{"formula": "In2O3 (Ia-3) with Mo on 3.12% of the In sites (9.5×10²⁰ cm⁻³)", "case": "periodic array of neutral dopants, site beside 6 O, at the undoped r2SCAN lattice, site symmetry -3, no spin-orbit coupling", "xc": "HSE06 on r2SCAN geometries", "remark": "not checked against measurements; another form is close in energy, and other methods may prefer it; one dopant per cell can't show mixed charge states", "host-band free-carrier count per dopant": 0.00}
{"formula": "Sn-substituted cubic SrTiO3 (Pm-3m) ([Sn] = 2.1×10²¹ cm⁻³, 12.5% of Ti sites)", "case": "without spin-orbit coupling, periodic arrangement of neutral dopant atoms, undoped bulk r2SCAN cell dimensions", "xc": "HSE06 on r2SCAN geometries", "remark": "not checked against measurements; forms that distort the whole host were lower", "host-band free-carrier count per dopant": 0.00, "theoretical E_LUMO − E_HOMO of the doped cell over the sampled k-points [eV]": 3.444}
{"formula": "heavily aluminum-doped InP (F-43m, 1.2×10²¹ dopant atoms/cm³ on 6.25% of the indium sites)", "case": "periodic dopant array, charge state q = 0, cell fixed to the undoped r2SCAN+rVV10 lattice, no SOC", "xc": "TASK on r2SCAN geometries", "remark": "not checked against measurements", "host-band free-carrier count per dopant": 0.00}
{"formula": "Se-doped β-Ga2O3 (C2/m, 5.56% of O sites substituted, 3.2×10²¹ cm⁻³)", "case": "periodic array of neutral dopants, site next to 3 Ga (1 tetrahedral), undoped r2SCAN lattice, no SOC", "xc": "LAK on r2SCAN geometries", "remark": "not checked against measurements", "host-band free-carrier count per dopant": 0.00}
{"formula": "Ti-doped Si (Fd-3m, 3.9×10²⁰ cm⁻³, 0.781 at.% substitutional Ti)", "case": "without spin-orbit coupling, periodic arrangement of neutral dopant atoms, undoped bulk r2SCAN cell dimensions", "xc": "r2SCAN meta-GGA", "remark": "not checked against measurements", "host-band free-carrier count per dopant": 0.00}
{"formula": "F-43m SiGe host with lead incorporated at 1.56% of the silicon lattice positions (3.7×10²⁰ cm⁻³)", "case": "ordered alloy supercell, periodic charge-neutral doping, pristine r2SCAN lattice constants, SOC not included", "xc": "TASK on r2SCAN geometries", "remark": "not checked against measurements", "host-band free-carrier count per dopant": 0.00}
{"formula": "HfS2 (P-3m1) with V on 11.1% of the Hf sites (1.7×10²¹ cm⁻³)", "case": "bulk layered crystal, periodic array of neutral dopants, at the undoped r2SCAN+rVV10 lattice, no spin-orbit coupling", "xc": "HSE06 on r2SCAN+rVV10 geometries", "remark": "not checked against measurements; one dopant per cell can't show mixed charge states", "host-band free-carrier count per dopant": 0.00}
{"formula": "AlN (P63mc) with Ge on 2.78% of the Al sites (1.3×10²¹ cm⁻³)", "case": "periodic array of neutral dopants, at the undoped r2SCAN lattice, no spin-orbit coupling", "xc": "r2SCAN meta-GGA", "remark": "not checked against measurements; one dopant per cell can't show mixed charge states", "host-band free-carrier count per dopant": 0.00}